Computed values

Formula & Method & Remark & Result \\
\hline
V_O in a-In-Ga-Zn-O (In:Ga:Zn = 2:1:1) & r²SCAN & a learned potential made the glass; not checked against measurements & σ$_{Em}$,LR over samples, from the deepest site, q = +2 0.18 eV \\
H interstitial in amorphous In-Ge-O (In:Ge = 5:1) & DD-PBE0 & a learned potential made the glass; the activation energy is too high, to judge by measurements on In-Ga-Zn oxides & σ$_{Em}$,LR over samples, from the deepest site, q = +1 0.17 eV \\
H interstitial in amorphous In-Ga-O (In:Ga = 1:5) & DD-PBE0 & a learned potential made the glass; the activation energy is too high, to judge by measurements & σ$_{Em}$,LR over samples, from the deepest site, q = +1 0.12 eV \\